DFT results

intermetallic HfRhGa [P-62m, #189], Si as a dilute alloying solute / r2SCAN (remark: it replaces Ga; with a chemical potential of -0.73 eV for the replaced atom) / heat of solution from its element: -1.15 eV
hexagonal Mn3Sn, Au as a dilute alloying solute / r2SCAN (remark: it replaces Sn; with a chemical potential of -0.16 eV for the replaced atom) / heat of solution from its element: -0.56 eV
intermetallic TaFe2 [P63/mmc, #194], V as a dilute alloying solute / r2SCAN (remark: it replaces Fe; with a chemical potential of -0.05 eV for the replaced atom) / heat of solution from its element: -0.32 eV
FePd2 [I4/mmm], dilute Al solute / r2SCAN (remark: it replaces Fe; with a chemical potential of -0.19 eV for the replaced atom) / heat of solution from its element: -2.01 eV
Ti5NiSb3 (titanium nickel antimonide) [P63/mcm, #193], In as a dilute alloying solute / r2SCAN (remark: it replaces Ni; with a chemical potential of -0.71 eV for the replaced atom) / heat of solution from its element: 0.03 eV
intermetallic TiW7 [P4/mmm, #123], Si as a dilute alloying solute / r2SCAN (remark: it replaces W; with a chemical potential of -0.03 eV for the replaced atom) / heat of solution from its element: 0.43 eV
ThAuSi (thorium gold silicide) [P-6m2, #187], As as a dilute alloying solute / r2SCAN (remark: it replaces Si; with a chemical potential of -1.19 eV for the replaced atom) / heat of solution from its element: -1.58 eV
L12 Ni3Pt [Pm-3m], dilute Cu solute / r2SCAN (remark: it replaces Ni; with a chemical potential of -0.05 eV for the replaced atom) / heat of solution from its element: 0.00 eV